{"compound": "monoclinic PdHf₁₁N₁₆", "space_group": "P2, #3", "method": "r2SCANh", "net magnetization [μB per atom]": 0.00}
{"compound": "rhombohedral SbAs", "space_group": "R3m, #160", "method": "r2SCAN+D4", "net magnetization [μB per atom]": 0.00}
{"compound": "ilmenite-type CuVO₃", "space_group": "R-3, #148", "method": "r²SCAN", "net magnetization [μB per atom]": 0.00}
{"compound": "Ca3SnGe2(BO3)6", "space_group": "P-1", "method": "r²SCAN", "net magnetization [μB per atom]": 0.00}
{"compound": "tetragonal Mo₁₂C", "space_group": "P4/nmm, #129", "method": "r²SCAN", "net magnetization [μB per atom]": 0.00}
{"compound": "cubic Pd₄Be₃Si", "space_group": "Fd-3m, #227", "method": "r²SCAN", "net magnetization [μB per atom]": 0.00}
{"compound": "hexagonal MoN₂", "space_group": "P6₃/mmc, #194", "method": "r²SCAN", "net magnetization [μB per atom]": 0.00}
{"compound": "CaCu5-type LaCo₅", "space_group": "P6/mmm, #191", "expt.": "saturation moment per atom = 1.18 μB (CaCu5 type, 4.2 K)", "method": "r²SCAN", "net magnetization [μB per atom]": 1.31}
{"compound": "orthorhombic CoPt₈", "space_group": "Immm, #71", "method": "r²SCAN", "net magnetization [μB per atom]": 0.52}
{"compound": "hexagonal ErCuO₂", "space_group": "P6₃/mmc, #194", "method": "r²SCAN", "remark": "4f moments left out", "net magnetization [μB per atom]": 0.00}
{"compound": "orthorhombic CaNi₄Al", "space_group": "Cmmm, #65", "method": "GGA-PBEsol", "net magnetization [μB per atom]": 0.00}
{"compound": "rhombohedral CdCN₂", "space_group": "R-3m, #166", "method": "HSEsol", "net magnetization [μB per atom]": 0.00}
{"compound": "trigonal KAl₇Si₂F₃₀", "space_group": "P-3, #147", "method": "r²SCAN", "net magnetization [μB per atom]": 0.00}
{"compound": "orthorhombic LiAl₅As₄Se₂", "space_group": "Pmc2₁, #26", "method": "r2SCAN+rVV10", "net magnetization [μB per atom]": 0.00}
{"compound": "tetragonal LuMg₂", "space_group": "P4/nmm, #129", "method": "r²SCAN", "remark": "the magnetic order is undecided", "net magnetization [μB per atom]": 0.10}
{"compound": "orthorhombic Ba₂Sr₂GeTe₂", "space_group": "Fdd2, #43", "method": "r2SCAN+rVV10", "net magnetization [μB per atom]": 0.00}
{"compound": "rhombohedral HgRhO₂", "space_group": "R-3m, #166", "method": "GGA-PBEsol", "net magnetization [μB per atom]": 0.00}
{"compound": "orthorhombic Li₂Mo₂O₇", "space_group": "Cmc2₁, #36", "method": "r2SCAN+rVV10", "net magnetization [μB per atom]": 0.00}
{"compound": "tetragonal PrFeB₄", "space_group": "I4/mmm, #139", "method": "r²SCAN", "remark": "4f moments left out", "net magnetization [μB per atom]": 0.00}
{"compound": "monoclinic GeSi₂O₆", "space_group": "C2, #5", "method": "HSE", "net magnetization [μB per atom]": 0.00}
{"compound": "triclinic Ag₆Mn₅AuF₃₆", "space_group": "P-1, #2", "method": "r2SCAN+U", "net magnetization [μB per atom]": 0.21}
{"compound": "orthorhombic Li₄Ta₃Mo₄Re₃N₁₆", "space_group": "Amm2, #38", "method": "GGA-PBEsol", "net magnetization [μB per atom]": 0.00}
{"compound": "tetragonal NaSr₄SiS₄", "space_group": "P-42m, #111", "method": "r²SCAN", "net magnetization [μB per atom]": 0.00}
{"compound": "Sc5Th2Zr3C2N8", "space_group": "Cm", "method": "r²SCAN", "net magnetization [μB per atom]": 0.00}